First-principles data

1. (10-10) Ta2NbN3 surface (P-62m), 4.5 Å thick: optB88-vdW E_vac − EF 4.52 eV